IrSnCa₂O₆ in P2₁/c by r2SCAN -> electron effective mass me* along the c direction 5.2 mₑ, conduction-band effective mass along b 13 mₑ
CdHgAt₄ in P4̄m2 by r2SCAN+rVV10 -> electron effective mass in the ab plane 0.14 mₑ, electron effective mass me* along the c direction 0.19 mₑ